[MACE-MPA-0 (machine-learned potential)] Cd7O3Te4 (R3m): energy of formation = -0.54 eV/atom
[r2SCAN] P1 S2 Sc1 Se2 (P1, No. 1): energy of formation = -0.91 eV/atom
[r2SCAN] SrCaFe2O4 (I4/mmm): energy of formation = -2.24 eV/atom
[PET-OMAD-S (machine-learned potential)] HfZr2Zn3 (I4/mmm): energy of formation = -0.28 eV/atom
[PBEsol] ordered Cd0.25Zn0.75O (R-3m, No. 166): energy of formation = -1.28 eV/atom
[TM] wurtzite ZnS (P63mc): energy of formation = -0.77 eV/atom; vs expt.: ZnS (sphalerite, F-43m): formation enthalpy -202.9 kJ/mol (298 K)
[MACE-MPA-0 (machine-learned potential)] KCd2Mg2As3 (R-3m): energy of formation = -0.43 eV/atom
[SOGGA] Cu1 Ga3 (P42/mnm, No. 136): energy of formation = 0.05 eV/atom
[SCAN] Ag1 Cu1 Sn1 (I4/mmm, No. 139) (remark: doubtful: it includes the strain energy of another functional's geometry): energy of formation = 0.07 eV/atom
[LDA] Rh8 V1 (I4/mmm, No. 139) (remark: doubtful: it includes the strain energy of another functional's geometry): energy of formation = -0.16 eV/atom
[PET-OMat-S (machine-learned potential)] Ca1 Ga1 La1 Sn1 (Amm2, No. 38): energy of formation = -0.66 eV/atom
[PBEsol] tristrontium dibismuthide (R-3c, No. 167): energy of formation = -0.83 eV/atom
[optPBE-vdW] Co3 Ti4 (R-3, No. 148) (remark: doubtful: it includes the strain energy of another functional's geometry): energy of formation = -0.32 eV/atom
[vdW-DF3-opt1] Ag2 Cu1 Sn2 (I4/mmm, No. 139): energy of formation = 0.07 eV/atom
[PBEsol] Fe3 Mn1 N4 (Pc, No. 7): energy of formation = -0.36 eV/atom
[SCAN+rVV10] SrRuSn3 (I4mm) (remark: doubtful: it includes the strain energy of another functional's geometry): energy of formation = -0.43 eV/atom